Compound, Space group, Method, Result
SrPaF₆, Fm-3m, r2SCAN, "sizes of spin moments (with spin-orbit coupling, Pa) 0.75 μB; net spin moment (with spin-orbit coupling) 0.95 μB per formula unit"
Sr₃Mg₂Al₉, Immm, r2SCAN, permittivity at 633 nm (ε1) -1.2; permittivity at 633 nm (ε2) 30
V₁₂GaGe₃, Pmmm, r2SCAN, states at the Fermi level per eV per atom of its element (V 3d) 1.41; states at the Fermi level per eV per atom of its element (Ga 4s) 0.016; states at the Fermi level per eV per atom of its element (Ga 4p) 0.30; states at the Fermi level per eV per atom of its element (Ge 4s) 0.017; states at the Fermi level per eV per atom of its element (Ge 4p) 0.18
K₃Sm₂YSe₆, C2/m, r2SCAN+rVV10, volume 29.3 Å³/atom
CaAu₂Zn₂Ga₂, R-3m, r2SCAN, field gradient's asymmetry (Ga) 0.00; quadrupole coupling size (Ga) 55.5 MHz; highest NQR line (Ga) 27.7 MHz
Hf₃NiAl₂N, Fd-3m, r2SCAN, formation energy -1.03 eV/atom
Ag₂Au₂Zn₇, C2/m, r2SCAN, states at the Fermi level per eV per atom of its element (Ag 4d) 0.033; states at the Fermi level per eV per atom of its element (Au 5d) 0.049; states at the Fermi level per eV per atom of its element (Zn 3d) 0.005
Zr₃RhPd₂Al₃, P-62m, r2SCAN, computed band gap 0.00 eV
Y₇Rh₂Te₂, Imm2, r2SCAN, colour CIELAB (L*) 68; colour CIELAB (a*) 5; colour CIELAB (b*) 1; colour CIELAB (C*) 6
Sc₅Ni₄Ag, P4/mmm, r2SCAN, elastic constant (C11) 165 GPa; elastic constant (C12) 78.3 GPa; elastic constant (C13) 86.6 GPa; elastic constant (C33) 144 GPa; elastic constant (C44) 45.5 GPa; elastic constant (C66) 45.1 GPa
Ca₂Zn₃Al₅, Ibam, r2SCAN, volume 19.4 Å³/atom
MgTa₂S₄, Imm2, r2SCAN, elastic constant (C11) 216 GPa; elastic constant (C12) 42.4 GPa; elastic constant (C13) 53.7 GPa; elastic constant (C22) 183 GPa; elastic constant (C23) 43.8 GPa; elastic constant (C33) 214 GPa